Task: estimate the PBEsol on HSE06 geometries result for a defect pair of a strontium dopant on a hafnium site and an interstitial hydrogen atom in monoclinic HfO$_2$ (charge 0, spin 1/2, about C1 symmetry, nucleus: Hf with 7 O at 2.04 to 2.23 Å, 3.06 Å from the atom with the most spin) (remark: this charge is never the stable one; the isotropic part lacks core polarization).
Answer: isotropic hyperfine coupling constant of ¹⁷⁷Hf -6.82 MHz and dipolar ¹⁷⁷Hf hyperfine coupling constant T (A∥ = a$_{iso}$ + 2T) -0.26 MHz